DFT results

Ir2AgZn2B2 (I4/mmm) by DFT-r2SCAN => net magnetic moment μ 0.00 μB per atom
K2Zr11NbTe8 (Pmma) by DFT-r2SCAN => mean atomic volume 28.7 A^3/atom
Hf2Ga3 (Fdd2) by DFT-r2SCAN => density ρ 10.83 g cm⁻³, energy relative to the most stable decomposition products -18 meV atom⁻¹, crystal binding energy relative to isolated atoms 4.81 eV atom⁻¹, total density of states (TDOS) at EF 0.42 per eV per atom
TlBiCl6 (P312, #149) by DFT-HSE06 => computed direct band gap 3.16 eV
Rh6AuGe3As (P-6m2) by DFT-r2SCAN => ΔEf -0.42 eV atom⁻¹
InGe2TaO8 (C2/c) by DFT-r2SCAN => static relative permittivity εr screening a point charge 22.2
LaRhO3 (R-3c) by DFT-HSE06 => computed direct band gap 2.28 eV [observed: LaRhO3 (Pnma): band gap = 1.35 eV]
MoS2 monolayer with 2 S removed and 1 C added (configuration 968907) by PBEsol => energy relative to the starting structure -1.17 eV